Simulation summary

the first intermediate in the aqueous cleavage of the Si-Ge bond of SiH2(OH)-GeH3 (a cluster model of SiGe) by HF2⁻ with NH4⁺, 3 further explicit waters, etchant at 1 mol/L, its parts already together, associative path; at this point: adduct | ωB97M-V/SMD//B3LYP-D4 | Wiberg bond index of the Si–Ge bond to the leaving group: 0.95 | q_IAO(central Si): 0.91 e | IAO charge on the leaving Ge: 0.18 e | Si–F Wiberg index for the newly created bond: 0.26
second saddle point along the reaction path for Si–Ge bond rupture by HF in water-solvated SiH2(GeH3)-GeH3 (cluster model for SiGe), 4 further explicit waters, etchant at 1 mol/L, associative path; at this point: Si-Ge breaks | ωB97M-V/SMD//B3LYP-D4 | Wiberg bond index of the Si–Ge bond to the leaving group: 0.45 | q_IAO(central Si): 0.77 e | IAO charge on the leaving Ge: -0.20 e
the first intermediate in the aqueous cleavage of the Si-Ge bond of Si(GeH3)(OH)2-GeH3 (a cluster model of SiGe) by HF, 6 further explicit waters, etchant at 1 mol/L, associative path; at this point: adduct | ωB97M-V/SMD//B3LYP-D4 | Wiberg bond index of the Si–Ge bond to the leaving group: 0.76 | q_IAO(central Si): 1.28 e | IAO charge on the leaving Ge: 0.01 e | Si–F Wiberg index for the newly created bond: 0.39
the intermediate in the aqueous oxidation of the Si-Ge bond of Si(GeH3)(OH)2-GeH3 (a cluster model of SiGe) by HO2⁻, 2 further explicit waters, etchant at 1 mol/L, multistep oxidation; at this point: adduct | ωB97M-V/SMD//B3LYP-D4 | Wiberg bond index of the Si–Ge bond to the leaving group: 0.71 | q_IAO(central Si): 1.30 e | IAO charge on the leaving Ge: -0.01 e